DFT results

At the DFT-HSE06 level, MnNi3Co3Pt [P4mm] (remark: doubtful: the cell isn't fully relaxed) shows a computed electronic band gap of 0.00 eV. According to LC-ωPBE, Sn3PtS7Te [R3m] (+1% uniaxial strain along [0001]) has a computed electronic band gap of 5.58 eV. At the r2SCAN+SOC level, Ca2LuPt7P3 [I-4m2] shows a computed electronic band gap of 0.00 eV. At the DFT-r2SCAN level, Mg2V2O7 [C2/m] shows a computed electronic band gap of 2.79 eV. At the DFT-HSE06 level, Cd2ZnTe3 [Immm] shows a computed electronic band gap of 0.00 eV. At the GW (G0W0 from HSE06) level, TeOI2 [Pmmn] shows a computed electronic band gap of 2.28 eV. According to MS-PBEl, Hf4ZrFe5 [P4/mmm] has a computed electronic band gap of 0.00 eV. At the DFT-PBEsol level, La3Rh2CdGa2 [Amm2] (fixed La3Rh2InGa2 cell) shows a computed electronic band gap of 0.00 eV.